DFT results

formula & symmetry & method & ΔEf [eV atom⁻¹] \\
\hline
CaNb2Pt2 & I4/mmm & PET-OMat-S (machine-learned potential) & -0.39 \\
rhombohedral Al1 As3 Ga4 N2 & R3m, No. 160 & PET-OMAD-S (machine-learned potential) & -0.22 \\
hexagonal Al1 Ru1 Ta1 & P-62m, No. 189 & SevenNet-0 (machine-learned potential) & -0.52 \\
monoclinic Cs2 O4 Pb1 Zn2 & C2/m, No. 12 & r²SCAN & -1.36 \\